## polar orthorhombic (Pca21) HfO2 with La on 6.25% of the cation sites and W on 3.12% of the cation sites, zero stress, single Hf29La2WO64 SQS, homogeneous polarization switching via the tetragonal phase
r2SCAN+rVV10 results
volume per cation site (at the transition state): 33.92 Å³
computed band gap (at the transition state): 3.1 eV

## the reaction SiCH3* + H* → CH4* + Si* on Ni/Si-terminated NiSi(111)
rev-vdW-DF2 results
remark: this method missed its lab check
activation barrier from the separately adsorbed reactants: 2.20 eV

## gas-phase ion-pair formation e⁻ + SiF3(NMe2) → SiF3⁻ + NMe2⁺ + e⁻
ωB97M-V//ωB97X-D3(BJ) results
remark: not checked against measurements; a ground state's spin is unsure; the ion is taken intact, though it has a lower isomer
thermochemical threshold energy at 0 K: 10.85 eV

## gaseous TiF(OMe)3
PBE0-D3(BJ) results
dipole moment: 3.50 D
HOMO energy: -8.15 eV
computed HOMO-LUMO gap: 7.23 eV
zero-point energy: 334.5 kJ/mol
standard entropy at 298 K: 472 J/(mol K)
harmonic wavenumber of the strongest infrared band: 1193 cm-1

## Cu vacancy on Al/Cu-terminated D513 Cu2Al3(11-20), bulk-terminated surface
PBEsol results
remark: the same calculation in r2SCAN missed its lab check on pure metals' adatoms; this ideal face wouldn't be stable in equilibrium
migration barrier (along [001]): 1.18 eV
activation energy of diffusion, formation plus migration (along [001], stoichiometric crystal at 300 °C): 1.62 eV
migration barrier (across [001]): 1.18 eV
activation energy of diffusion, formation plus migration (across [001], stoichiometric crystal at 300 °C): 1.62 eV

## hydrogenated a-Si containing 10 atomic percent hydrogen (represented by H12Si108), reaction Si-Si + NH3 → Si-NH2 + H-Si of one molecule with one Si-Si bond, at one 2.45 Å bond picked for a low product, with the attacked Si bonded to 1 H and 3 Si, and the leaving Si to 4 Si at angles of 109°, 119° and 122° to the bond
r2SCAN+rVV10 results
remark: a learned potential made the glass; the highest of 2 saddles
computed gap of the cell at Γ (at the transition state): 1.06 eV

## V_O + H near the interface of a-Al2O3 on a-InGaZnO4, a-Al2O3 side of interface 1, d = 1.2 Å
HSE06 results
remark: one site in one model; one charge is only metastable; the glass itself may hold the carrier; the passivant doesn't stay bonded at the defect; includes a wider rearrangement of the stack; this method missed its lab check
transition level above valence band of amorphous InGaZnO4 (+3/+1): 3.09 eV

## one K atom on free-standing monolayer 1T-SnS2 with one S vacancy in the upper face, at the transition state for passing through
r2SCAN+rVV10 results
height above the sheet's mid-plane: -0.52 Å
Bader charge of K: 0.75 e
Hirshfeld moment of K: 0.04 μB
net spin moment: 1 μB
shortest K-S distance: 2.81 Å
shortest K-Sn distance: 3.41 Å

## Si dangling bond with two N and one O back bonds near the Si(001)/Si2N2O interface, 3.4 Å into the amorphous Si2N2O from interface 2, total charge +1, reaction: Si-H + H on an anion → bare Si + H2
r2SCAN + harmonic transition-state theory results
remark: one path at one site in one model; the bonds that change differ from those named; only H's modes are counted, with one too many at the saddle; no tunnelling; not checked against measurements
kinetic isotope effect on the reverse rate, hydrogen over deuterium (at 125 °C): 1.3
kinetic isotope effect on the reverse rate, hydrogen over deuterium (at 400 °C): 1.3

## δ-ZnCl2(100), reaction Zn(CH3)2* → Zn vacancy + Zn(CH3)2(g) at a top Zn atom (originally bonded to 4 Cl), 1.82 nm² cell
ωB97M-V//r2SCAN+rVV10 results
remark: not checked against measurements; a state may be metastable
desorption energy of the etch product: 1.18 eV

## otherwise hydrogen-terminated Ge(110) surface, reaction SiHCl3(g) → SiCl3* + H* (dissociative adsorption) at two bonded surface atoms (bare Ge and bare Ge), slab model with a 1.36 nm² lateral cell
transition-state theory on r2SCAN+rVV10 results
remark: this method missed its lab check on barriers
log10 of the rate of crossing the barrier in s⁻¹ (from the gas at 1 Torr, per free site, 300 °C): -3.6
log10 of the rate of crossing the barrier in s⁻¹ (from the gas at 1 Torr, per free site, 400 °C): -2.9
log10 of the rate of crossing the barrier in s⁻¹ (from the gas at 1 Torr, per free site, 500 °C): -2.4
log10 of the rate constant of crossing the barrier in s⁻¹ (from the adsorbed state, 300 °C): 4.4
log10 of the rate constant of crossing the barrier in s⁻¹ (from the adsorbed state, 400 °C): 5.5
log10 of the rate constant of crossing the barrier in s⁻¹ (from the adsorbed state, 500 °C): 6.3

## gaseous CoI3, name: cobalt triiodide
ωB97M-V//ωB97X-D3(BJ) results
remark: not checked against measurements
vertical ionization energy: 8.88 eV
adiabatic ionization energy (the cation is rearranged): 8.35 eV

## BN (F-43m), C on B's site, in its lowest form at each charge
DD-r2SCAN results
remark: not checked against measurements
relaxation volume (charge +1, Fermi level at the valence band top): -1.3 Å³
relaxation volume (charge +1, Fermi level at the conduction band bottom): -0.7 Å³
slope of the formation energy with tensile biaxial strain in the (001) plane (charge +1, Fermi level at the valence band top): 51 meV/%
slope of the formation energy with tensile strain under uniaxial stress along [110] (charge +1, Fermi level at the valence band top): 26 meV/%

## coincidence interface of RhAl(110) with O-terminated α-quartz SiO2(0001), 10:6 coincidence cell, rotation angle 0°, SiO2 strained by 0.9% and -1.1%
PBEsol results
remark: not checked against measurements; an idealized interface; a lower structure may exist; the partner has distorted; the bare oxygen-rich face may have a lower form
work of cleaving inside the RhAl, leaving its interfacial layer attached: 4.29 J/m²

## gaseous B(NH2)3, name: triaminoborane
PBE0-D3(BJ)//ωB97X-D3(BJ) results
vertical ionization energy: 8.84 eV

## NiF3(OH)(H2O)2²⁻ (aq), octahedral, S = 1
ωB97M-V/SMD//B3LYP-D4 with 12 explicit outer waters results
remark: a species may have a lower form
total intrinsic atomic orbital charge on the outer waters: -0.64 e